According to r²SCAN, PbPdCo2O4 [P2/m] (remark: doubtful) has a DOS within ~0.2 eV of EF of 0.223 states/eV per atom.

According to PET-OMat-S (machine-learned potential), PdCoSi [Amm2] has a softest optical mode frequency at q = 0 (negative if unstable) of 72.63 cm^-1.